DFT results

1. otherwise clean Si(001)-2×1, with one Ge atom in the nearest like top site that isn't bonded to the site, reaction SiH2* → SiH* + H* (decomposition of an adsorbed fragment; the group's H moves to a surface Si atom that is bonded to its site) bridging neighbouring atoms of two dimers in one row (Si and Si), 2.36 nm² cell: transition-state theory on RPBE//r²SCAN+rVV10 (remark: r2SCAN+rVV10 missed its lab check on barriers; the reference surface relaxed to a lower form) lg(k/s⁻¹) at 400 °C 7.7, lg(k/s⁻¹) at 600 °C 8.9, lg(k/s⁻¹) at 800 °C 9.7, lg(k/s⁻¹) at 1000 °C 10.3
2. uncovered (110) face of tungsten, surface W atom (bonded to H and 10 W, and to C of the adsorbate; level with the adsorbate-free surface's top heavy atom; one of 3 alike) beside reacted Pt(MeCp)Me3 (split into C8H13Pt (on W) and CH3 (on W)), coverage 0.88 per nm²: RPBE ΔSCF on r²SCAN+rVV10 geometries (remark: its lab check passed, but had no case like this; other products may be lower) W 4f7/2 BE (vs. EF, one-point calibration to experiment) 31.21 eV, W 4f7/2 BE shift from the substrate signal -0.18 eV